DFT results

We ran r2SCAN on hexagonal NiSnO2 in P6_3/mmc (remark: not the ground state) and found that its lowest optical phonon at the zone centre (negative if imaginary) is 30.61 cm⁻¹.
When tetragonal SrAuCuSi2 in I-4m2 (+0.8% uniaxial strain along [001]) is calculated with PET-OMAD-S (machine-learned potential), the lowest optical phonon at the zone centre (negative if imaginary) is 70.98 cm⁻¹.
When IrPd in P-6m2 is calculated with HSE06, the lowest optical phonon at the zone centre (negative if imaginary) is 105.7 cm⁻¹.
We ran HSE06 on C49 zirconium disilicide and found that its lowest optical phonon at the zone centre (negative if imaginary) is 157.8 cm⁻¹.
We ran SG4 on hexagonal YMoC2 in P6_3/mmc and found that its lowest optical phonon at the zone centre (negative if imaginary) is 132.0 cm⁻¹.
We ran PBEsol on MgCd3SeTe3 in P3m1 (+1.5% uniaxial strain along [11-20]) and found that its lowest optical phonon at the zone centre (negative if imaginary) is 23.73 cm⁻¹.
We ran PET-MAD-S 1.6 (machine-learned potential) on Li3PSe4 in Pmn21 and found that its lowest optical phonon at the zone centre (negative if imaginary) is 43.29 cm⁻¹.
We ran r2SCAN on B4 magnesium selenide (-2.4% biaxial strain in the (10-10) plane) and found that its lowest optical phonon at the zone centre (negative if imaginary) is 57.54 cm⁻¹, its mean lattice thermal conductivity at 300 K is 22.57 W/(m K), its lattice thermal conductivity across the c axis at 300 K is 21.53 W/(m K), its lattice thermal conductivity along the c axis at 300 K is 24.66 W/(m K) and its mean lattice thermal conductivity at 300 K with a single isotope of each element is 24.67 W/(m K).